First-principles data

Crystal; Space group; System; Theory; Result
hexagonal YCu₃Al₂; P6/mmm; -; HSE06; density of states within about 0.4 eV of the Fermi energy 0.374 states/eV per atom
orthorhombic ZrNb₂Co₄Ge₄; Immm; -; SG4; density of states within about 0.4 eV of the Fermi energy 0.713 states/eV per atom
SrAg2GaSn; I4mm; In substituting for Ag, 1 in 10; HSE06; density of states within about 0.4 eV of the Fermi energy 0.341 states/eV per atom
tetragonal TiPt₂Cu; I4/mmm; -; WC; density of states within about 0.4 eV of the Fermi energy 0.420 states/eV per atom
Heusler TiCo2Al; Fm-3m; Cr substituting for Co, 1 in 16; PBEsol; "density of states within about 0.4 eV of the Fermi energy 0.631 states/eV per atom; spin polarization near the Fermi level 23.83 %; net spin magnetization integrated over the cell 4.6 μB; largest local spin magnetic moment μ_spin 0.533 μB"
orthorhombic Pt₃Ni; Pmmm; Cu replacing Ni, 1 in 8; BEEF-vdW; "density of states within about 0.4 eV of the Fermi energy 1.453 states/eV per atom; spin polarization near the Fermi level -20.74 %; net spin magnetization integrated over the cell 10.29 μB; largest local spin magnetic moment μ_spin 0.690 μB"
orthorhombic Sc₄NiPt₃Pd₄Zn₂Cd₂; Fmm2; -; r²SCAN; "density of states within about 0.4 eV of the Fermi energy 0.449 states/eV per atom; enthalpy of mixing ΔH_mix from the P-4m2 end members Sc₂Pt₂Pd₂ZnCd and Sc₂Ni₂Pd₂ZnCd 3.702 meV/atom"
tetragonal ScTi₂Ir₉; P4/mmm; Ag replacing Ir (site 1 of 4), 5.56% Ag; HSE06; density of states within about 0.4 eV of the Fermi energy 0.587 states/eV per atom